| compound | system | functional | remark | log10 relative uptake rate (bare Ge vs. SiO2, 400 °C, lower limit) | log10 relative uptake rate (bare Ge vs. SiO2, 500 °C, lower limit) | log10 relative uptake rate (bare Ge vs. SiO2, 600 °C, lower limit) | upper-bound log10 relative uptake rate on clean, unpassivated Ge with respect to SiO2 at 400 °C | upper-bound log10 relative uptake rate on clean, unpassivated Ge with respect to SiO2 at 500 °C | upper-bound log10 relative uptake rate on clean, unpassivated Ge with respect to SiO2 at 600 °C |
|---|---|---|---|---|---|---|---|---|---|
| bare Ge(100), with buckled dimers (p(2×2)) versus amorphous SiO2 with 4.1 OH per nm² | initial uptake of B2H6 with no inhibitor, precursor at 10 Pa | transition-state theory on HSE06-D3(BJ)//r²SCAN+rVV10 (no better than guessing on published processes) | r2SCAN+rVV10 missed its lab check on sticking probabilities; first steps on ideal surfaces, not a film's selectivity; one patch of a glass that a learned potential made; the limits are for a further step that takes 1 s or no time; the slab has a lower form; this approach missed its lab check on selectivity | 1.7 | -0.1 | -1.5 | 3.9 | 3.5 | 3.2 |